Calculated properties

Task: estimate the HSE06 on r²SCAN geometries result for an O atom (bonded to 1 Ga and 2 Zn; 3.36 Å from the defect) at an O vacancy (charge 0; the missing O was bonded to 1 In and 2 Ga; nearest metals In at 1.7 Å, Ga at 1.8 Å, Ga at 2.6 Å, Ga at 3.1 Å and In at 3.8 Å) in amorphous phase of In-Ga-Zn-O with 3:2:1 cation stoichiometry (remark: such values missed their lab check; a learned potential made the glass).
Answer: ¹⁷O quadrupolar coupling constant C_Q -4.77 MHz

Task: estimate the PBEsol ΔSCF on r²SCAN+rVV10 geometries result for an O atom (bonded to C and Hf, and to Mo of the surface; one of 3 alike) of intact adsorbed Hf(OEt)4 on bare Mo(110) (coverage 0.65 per nm²) (remark: not checked against measurements).
Answer: core-level O 1s binding-energy shift (relative to O bonded to C and Hf in gaseous Hf(OEt)4, a mean over 4 such atoms, after adding the adsorbate-free surface's work function) -0.41 eV